First-principles data

We ran PBEsol on a (1 1 0)-oriented surface of Sr-Tl compound SrTl (space group Pm$\bar{3}$m, #221) (14.2 Å slab) and found that its workfunction is 3.17 eV. We ran BEEF-vdW on Mg replacing In in In$_2$MnO$_8$Te (space group Cmmm, #65) (1/4 substitution) and found that its energy of substitution is -1.55 eV. We ran vdW-DF on antiperovskite Ba$_3$OSn (space group Pm$\bar{3}$m, #221) (remark: doubtful: it includes the strain energy of another functional's geometry) and found that its formation energy per atom is -1.63 eV/atom. When Al substituting for Sn in a sheet of SnAt2 (1 in 12) is calculated with HISS, the electron affinity is 3.90 eV. We ran LDA on In replacing Cd (site 2 of 3) in ordered Zn$_{0.5}$Cd$_{0.5}$Te (space group P3m1, #156) (16.7% In-doped) (remark: doubtful) and found that its total magnetization of the cell is 0.100 μ_B and its maximum local spin moment is 0.033 μ_B. We ran MACE-MPA-0 (machine-learned potential) on the Co-Ni-Al compound CoNi$_3$Al$_3$ (space group Imm2, #44) and found that its G$_{VRH}$ is 58.70 GPa, its Hill-averaged Young's modulus is 156.1 GPa, its Voigt-Reuss-Hill Poisson ratio ν$_{VRH}$ is 0.329, its longitudinal wave velocity of the polycrystalline aggregate is 6.117 km s⁻¹, its transverse elastic wave velocity in the polycrystal is 3.085 km s⁻¹ and its θ$_D$ from elastic constants is 447.9 K. We ran r2SCAN on ruthenium platinum palladium silicide (Ru$_3$PtPd$_2$Si$_3$) (space group Pm, #6) and found that its electronic DOS in a window of about ±0.4 eV centered on the Fermi energy is 0.639 states/eV per atom. We ran HSE06 on Ba$_3$S$_4$SrTe$_4$Zr$_2$ (space group Amm2, #38) and found that its V/N is 31.1 Å³/atom. When the Nb-W-Mo compound Nb$_3$W$_2$Mo (space group P4mm, #99) is calculated with PET-OMAD-S (machine-learned potential) (remark: without LO-TO splitting), the highest optical phonon frequency at Γ is 248 cm⁻¹. When a neutral In interstitial in In7GaP7Sb (space group Cm) (32-atom cell) is calculated with HSE06, the calculated HOMO-LUMO gap is 0.000 eV. We ran MACE-MPA-0 (machine-learned potential) on Zn replacing Pt in Fe-Pt compound Fe$_4$Pt (space group I4/m, #87) (1/5 substitution) and found that its energy of substitution is 0.47 eV. We ran MACE-MPA-0 (machine-learned potential) on scandium manganese silicide (ScMnSi) (space group P4/nmm, #129) and found that its V/N is 16.1 Å³/atom. We ran MACE-MPA-0 (machine-learned potential) on Nb$_{10}$O$_3$Se (space group Amm2, #38) (remark: doubtful: it includes the strain energy of another functional's geometry) and found that its excess enthalpy over a mechanical mixture of I4/mmm Nb$_5$O$_2$ and I4/mmm Nb$_5$Se$_2$ is 86.38 meV atom⁻¹. When a CNb$_2$P MAX phase(11$\bar{2}$0) slab (4.9 Å slab) is calculated with r2SCAN, the workfunction is 4.26 eV. When a (1 0 1)-oriented surface of V-W compound V$_8$W (space group I4/mmm, #139) (5.7 Å slab) is calculated with HSEsol (remark: doubtful: it includes the strain energy of another functional's geometry), the E$_{surf}$ is 3.12 J/m2. When the Ca-Rh-Zn compound Ca$_2$Rh$_2$Zn (space group C2/c, #15) is calculated with PBEsol, the electronic DOS in a window of about ±0.2 eV centered on the Fermi energy is 0.688 states/eV per atom, the G$_{VRH}$ is 27.38 GPa, the Hill-averaged Young's modulus is 73.30 GPa, the Voigt-Reuss-Hill Poisson ratio ν$_{VRH}$ is 0.339, the longitudinal wave velocity of the polycrystalline aggregate is 4.371 km s⁻¹ and the transverse elastic wave velocity in the polycrystal is 2.159 km s⁻¹.